Computed values

Ag2Zn4Al5 in Pbam
functional: DFT-r2SCAN
reflectivity for light of wavelength 450 nm: 82 %
reflectivity for light of wavelength 550 nm: 81 %
reflectivity for light of wavelength 633 nm: 86 %
reflectivity for light of wavelength 650 nm: 86 %

AlRh4La2Ge3 in P-4m2
functional: DFT-r2SCAN
reflectivity for light of wavelength 450 nm: 47 %
reflectivity for light of wavelength 550 nm: 48 %
reflectivity for light of wavelength 633 nm: 48 %
reflectivity for light of wavelength 650 nm: 50 %

IrFeCr in P-6m2
functional: DFT-r2SCAN
reflectivity for light of wavelength 450 nm: 62 %
reflectivity for light of wavelength 550 nm: 62 %
reflectivity for light of wavelength 633 nm: 60 %
reflectivity for light of wavelength 650 nm: 61 %

PdRh3Si2 in Pmc21
functional: DFT-r2SCAN
reflectivity for light of wavelength 450 nm: 48 %
reflectivity for light of wavelength 550 nm: 54 %
reflectivity for light of wavelength 633 nm: 53 %
reflectivity for light of wavelength 650 nm: 53 %

AgRh2Sr6 in P-31m
functional: DFT-r2SCAN
reflectivity for light of wavelength 450 nm: 48 %
reflectivity for light of wavelength 550 nm: 51 %
reflectivity for light of wavelength 633 nm: 52 %
reflectivity for light of wavelength 650 nm: 52 %

ordered PdIn0.25Al0.75 in R3
functional: DFT-r2SCAN
reflectivity for light of wavelength 450 nm: 51 %
reflectivity for light of wavelength 550 nm: 47 %
reflectivity for light of wavelength 633 nm: 56 %
reflectivity for light of wavelength 650 nm: 56 %

Sc8CN3S4 in R-3m
functional: DFT-r2SCAN
reflectivity for light of wavelength 450 nm: 27 %
reflectivity for light of wavelength 550 nm: 22 %
reflectivity for light of wavelength 633 nm: 17 %
reflectivity for light of wavelength 650 nm: 17 %

Ag2PdY in I4/mmm
functional: DFT-r2SCAN
reflectivity for light of wavelength 450 nm: 45 %
reflectivity for light of wavelength 550 nm: 50 %
reflectivity for light of wavelength 633 nm: 52 %
reflectivity for light of wavelength 650 nm: 53 %